DFT results

When TiRuGe (titanium ruthenium germanide) (P$\bar{6}$2m) is calculated with DFT (r2SCAN), the shear modulus is 83 GPa and the Young's modulus is 219 GPa.